Computed values

Q: What does SevenNet-0 (machine-learned potential) give for Ba2 La1 O6 P1 (Fm-3m)?
A: The modulus of rigidity (Hill average) is 57.53 GPa, the aggregate Young's modulus Y (VRH) is 152.0 GPa, the Hill-averaged Poisson ratio is 0.321, the longitudinal sound velocity v_l (polycrystalline) is 5.905 km/s, the S-wave velocity of the polycrystalline material is 3.034 km/s and the Debye characteristic temperature from elastic data is 416.2 K.

Task: estimate the MACE-MPA-0 (machine-learned potential) result for CoTiAl intermetallic (I4mm).
Answer: modulus of rigidity (Hill average) 52.69 GPa, aggregate Young's modulus Y (VRH) 139.9 GPa, elastic tensor component C11 212.5 GPa, elastic tensor component C12 103.1 GPa, elastic tensor component C13 111.6 GPa and elastic tensor component C33 153.6 GPa

Q: What does DFT (LDA) give for rock-salt GeS?
A: The modulus of rigidity (Hill average) is 58.19 GPa, the aggregate Young's modulus Y (VRH) is 138.9 GPa, the elastic tensor component C11 is 210.4 GPa, the elastic tensor component C12 is 8.21 GPa, the elastic tensor component C44 is 39.51 GPa and the Hill-averaged Poisson ratio is 0.194.

Task: estimate the DFT (LDA) result for the bismuth antimonide BiSb (R3m).
Answer: modulus of rigidity (Hill average) 23.75 GPa, aggregate Young's modulus Y (VRH) 59.94 GPa and energy per atom referenced to the P21/m structure -10.21 meV/atom

Q: What does PET-OMAD-S (machine-learned potential) give for the indium gallium aluminum arsenide InGaAlAs3 (Imm2)?
A: The modulus of rigidity (Hill average) is 30.48 GPa and the aggregate Young's modulus Y (VRH) is 78.39 GPa.

Q: What does PET-OMat-S (machine-learned potential) give for Ag3CuIn8 intermetallic (C222) (remark: doubtful: it relaxed to a cell whose proportions differ from the given one's by over 8%)?
A: The modulus of rigidity (Hill average) is 7.87 GPa, the aggregate Young's modulus Y (VRH) is 22.44 GPa, the Hill-averaged Poisson ratio is 0.425, the longitudinal sound velocity v_l (polycrystalline) is 2.754 km/s, the S-wave velocity of the polycrystalline material is 0.993 km/s and the Debye characteristic temperature from elastic data is 118.7 K.

Q: What does SevenNet-l3i5 (machine-learned potential) give for AlNb2Mo3Co7 intermetallic (R3m)?
A: The modulus of rigidity (Hill average) is 74.57 GPa, the aggregate Young's modulus Y (VRH) is 203.4 GPa, the elastic tensor component C11 is 369.8 GPa, the elastic tensor component C12 is 205.6 GPa, the elastic tensor component C13 is 182.3 GPa and the elastic tensor component C33 is 358.4 GPa.

Q: What does PET-OMat-S (machine-learned potential) give for Y2PdCdSn4 intermetallic (P4/mmm)?
A: The modulus of rigidity (Hill average) is 18.69 GPa, the aggregate Young's modulus Y (VRH) is 51.17 GPa, the elastic tensor component C11 is 77.97 GPa, the elastic tensor component C12 is 64.48 GPa, the elastic tensor component C13 is 51.53 GPa and the elastic tensor component C33 is 95.60 GPa.

Q: What does SevenNet-l3i5 (machine-learned potential) give for NiAgSn8 intermetallic (C222)?
A: The modulus of rigidity (Hill average) is 6.55 GPa, the aggregate Young's modulus Y (VRH) is 18.69 GPa, the Hill-averaged Poisson ratio is 0.426, the longitudinal sound velocity v_l (polycrystalline) is 2.632 km/s, the S-wave velocity of the polycrystalline material is 0.942 km/s and the Debye characteristic temperature from elastic data is 108.8 K.

Task: estimate the PET-MAD-S 1.6 (machine-learned potential) result for C4 Ge1 Pb5 (Imm2).
Answer: modulus of rigidity (Hill average) 40.25 GPa, aggregate Young's modulus Y (VRH) 101.6 GPa, Hill-averaged Poisson ratio 0.262, longitudinal sound velocity v_l (polycrystalline) 3.701 km/s, S-wave velocity of the polycrystalline material 2.103 km/s and Debye characteristic temperature from elastic data 251.9 K

Task: estimate the PET-OMat-S (machine-learned potential) result for the hafnium cobalt iridium silicide HfCoIrSi2 (Cmme).
Answer: modulus of rigidity (Hill average) 90.98 GPa, aggregate Young's modulus Y (VRH) 236.3 GPa, Hill-averaged Poisson ratio 0.298, longitudinal sound velocity v_l (polycrystalline) 5.342 km/s, S-wave velocity of the polycrystalline material 2.863 km/s and Debye characteristic temperature from elastic data 390.1 K

Task: estimate the SevenNet-0 (machine-learned potential) result for As1 Cl1 Hg2 (R3m).
Answer: modulus of rigidity (Hill average) 5.03 GPa, aggregate Young's modulus Y (VRH) 14.22 GPa, elastic tensor component C11 48.60 GPa, elastic tensor component C12 42.20 GPa, elastic tensor component C13 12.28 GPa and elastic tensor component C33 33.84 GPa